When substitutional O on the F site in Tl2GeF6 (Fm-3m, no. 225) (on 1 of 24 sublattice sites) is calculated with TASK, the total magnetic moment per cell is 1 μB and the largest local spin magnetic moment μ_spin is 0.601 μB.
When the (100) surface plane of hafnium nickel silicide HfNiSi2 (P4/nmm, no. 129) (d_slab = 7.3 Å) is calculated with PBEsol+DMFT, the highest long-lived on-site d-electron moment in the paramagnetic (PM) phase is 0.080 μB, the maximum equal-time d-shell moment is 1.000 μB and the quasiparticle mass enhancement 1/Z is 1.095.
We ran PBEsol on a neutral vacancy on the S sublattice (3-fold site) in Sr2SiS4 (Ama2, no. 40) (relative to the pure elements, supercell of 28 atoms) and found that its formation energy is 2.9 eV.
We ran r²SCAN on intermetallic MoIr (Pmma, no. 51) and found that its formation energy per atom is -0.3 eV per atom.
When the (110) surface of Y3RhPd2InSn2 (Amm2) (7.1 Å film) is calculated with r2SCAN+SOC, the E_vac − EF is 3.5 eV.
When the barium nickel oxide Ba6Ni5O15 (R32, no. 155) is calculated with HSE06, the calculated width of the largest electronic gap close to EF is 2.423 eV, the calculated gap between the highest occupied and lowest unoccupied levels is 2.423 eV and the largest local spin magnetic moment μ_spin is 1.700 μB.
When the lanthanum tin oxide La3SnO3 (P-1, no. 2) is calculated with BEEF-vdW (remark: doubtful), the density of states within about 0.4 eV of the Fermi energy is 0.231 states/eV per atom.
We ran r2SCAN+D3(BJ)-ATM on the (010) surface plane of hafnium niobium titanium carbide HfNbTi2C4 (Cm, no. 8) (d_slab = 6.3 Å) and found that its surface formation energy is 3.8 J/m^2.
When a (10-11) film of HfB2 (about 15 Å thick, with Zr for the outermost Hf) is calculated with PBEsol, the average distance from each atom to its closest neighbor is 2.008 Å, the z_max − z_min of the atomic positions is 13.24 Å and the shortest interatomic distance between a substituted site and the remainder of the film is 2.416 Å.
When intermetallic Ag3Al4(11-20) surface (R-3m, no. 166) (d_slab = 4.4 Å) is calculated with r²SCAN (remark: doubtful: the cells may differ in a second way, such as a distortion that only some of them made, so their differences needn't come from the stated change), the density of states within about 0.2 eV of the Fermi energy is 0.210 states/eV per atom.
We ran PBEsol on Er substituting for La in rhombohedral LaAlO3 (R-3c) (1 in 8) and found that its substitutional energy is 0.9 eV.
We ran PBEsol on SnGeO3 (R-3, no. 148) (remark: doubtful: it includes the strain energy of another functional's geometry) and found that its formation energy per atom is -1.4 eV per atom.
We ran HSE06 on the (001) surface of SrIrIn2Ga2 (Pmma) (21.8 Å film) and found that its E_vac − EF is 3.1 eV.
We ran PET-OMat-S (machine-learned potential) on a neutral Pd-on-La antisite in LaPdIn (P31m) (27-atom cell, from the pure elements) and found that its formation energy is 1.8 eV.
We ran EAM (force field) on the (100) surface of TaCo2Ni (I-4m2) (5.4 Å film) and found that its surface formation energy is 2.2 J/m^2.
We ran r²SCAN on intermetallic CsRb2Ag3Bi2 (R-3m, no. 166) and found that its c33 is 30.39 GPa, its c44 is 11.30 GPa, its Poisson's ratio (Hill) is 0.285, its polycrystalline longitudinal sound velocity is 2.212 km s⁻¹, its S-wave velocity of the polycrystalline material is 1.213 km s⁻¹ and its θD from elastic constants is 121.8 K.
When substitutional Ge on the Si site in full-Heusler Co2FeSi (on 1 of 8 sublattice sites) is calculated with PET-OMat-S (machine-learned potential), the substitutional energy is 0.8 eV.
When intermetallic RuNi5(010) surface (Pmmn, no. 59) (d_slab = 15.0 Å) is calculated with HISS, the magnetic moment is 1.1 Bohr magnetons per atom.
We ran r2SCAN+SOC on the (001) surface of HfPo (Fm-3m) (11.9 Å film) and found that its density of states within about 0.2 eV of the Fermi energy is 0.823 states/eV per atom.
When the (10-10) surface of Pb2CdSe3 (P-3m1) (7.3 Å film) is calculated with mBEEF, the E_vac − E_VBM is 5.2 eV.
When La2PtSe (R-3m) is calculated with HSEsol, the density of states within about 0.4 eV of the Fermi energy is 0.553 states/eV per atom.
We ran MS-PBEl on substitutional P on the Te site (4-fold site) in Sc4N2Te3 (Pnma, no. 62) (on 1 of 12 sublattice sites) and found that its calculated width of the largest electronic gap close to EF is 1.195 eV and its calculated gap between the highest occupied and lowest unoccupied levels is 0.000 eV.
When substitutional W on the Al site in D0c Pt3Al (on 1 of 8 sublattice sites) is calculated with r²SCAN, the density of states within about 0.4 eV of the Fermi energy is 0.466 states/eV per atom.
We ran HSE06 on BaSrZrMnO6 (F-43m) (remark: not the ground state) and found that its Voigt–Reuss–Hill shear modulus is 112.5 GPa, its polycrystalline Young's modulus (Hill) is 279.1 GPa, its largest local spin magnetic moment μ_spin is 2.735 μB, its formation energy referenced to the Fm-3m phases of Sr2ZrMnO6 and Ba2ZrMnO6 is 5.712 meV atom⁻¹, its Poisson's ratio (Hill) is 0.240 and its polycrystalline longitudinal sound velocity is 7.330 km s⁻¹.
We ran r²SCAN on intermetallic MoPd2 (I4/mmm, no. 139) and found that its lattice constant a is 2.739 Å and its c is 11.94 Å.
When a neutral C-on-Au antisite in Ta4AuC2P (P-6m2) (32-atom cell, from the pure elements) is calculated with OFR2 (remark: doubtful: it includes the strain energy of another functional's geometry), the formation energy is 3.0 eV.
We ran PBEsol on intermetallic TaAu5(010) surface (Amm2, no. 38) (d_slab = 4.2 Å) and found that its surface formation energy is 1.4 J/m^2.
We ran PBEsol on intermetallic RuRh2Ga3 (P-3m1, no. 164) and found that its formation energy per atom is -0.6 eV per atom.
We ran PBEsol+DMFT on a thin film exposing the (100) face of intermetallic RuIr2Co (thickness ≈ 8 Å, indexed as {110} in the underlying tetragonal cell, Pt substituted for the outermost Ru) and found that its highest long-lived on-site d-electron moment in the paramagnetic (PM) phase is 0.828 μB, its maximum equal-time d-shell moment is 1.676 μB and its quasiparticle mass enhancement 1/Z is 1.408.
When Ni3Sn-type La3Al(0001) surface (P63/mmc, no. 194) (d_slab = 13.4 Å) is calculated with r2SCAN+SOC, the surface formation energy is 0.8 J/m^2.
We ran EAM (force field) on intermetallic Ag9Cu (P4/m, no. 83) and found that its c44 is 46.31 GPa, its Poisson's ratio (Hill) is 0.373, its polycrystalline longitudinal sound velocity is 3.756 km s⁻¹, its S-wave velocity of the polycrystalline material is 1.690 km s⁻¹ and its θD from elastic constants is 222.5 K.
When a neutral As vacancy (site 3 of 4) in InAl5P2As4 (P1) (24-atom cell) is calculated with LDA (remark: doubtful), the total magnetic moment per cell is 0.001 μB and the largest local spin magnetic moment μ_spin is 0.000 μB.